Simulation summary

| Formula | Case | Theory | Remark | log10 of the uptake rate ratio of W(110) to SiOCH at 150 °C | log10 of the uptake rate ratio of W(110) to SiOCH at 250 °C | log10 of the uptake rate ratio of W(110) to SiOCH at 350 °C |
|---|---|---|---|---|---|---|
| bare W(110) versus methylated amorphous SiO2 (a model of SiOCH), with 2.8 Si-CH3 and 1.4 OH per nm² | initial uptake of tetrakis(dimethylamido)hafnium after the inhibitor aniline (100 Pa; a full layer wherever it stays), precursor at 10 Pa | transition-state theory on optB88-vdW//r²SCAN+rVV10 (no better than guessing on published processes) | r2SCAN+rVV10 missed its lab check on sticking probabilities; first steps on ideal surfaces, not a film's selectivity; one patch of a glass that a learned potential made; the slab may have a lower form; this approach missed its lab check on selectivity; uptake on SiOCH is rough; uptake on W(110) is rough | -4.1 | -5.4 | -6.2 |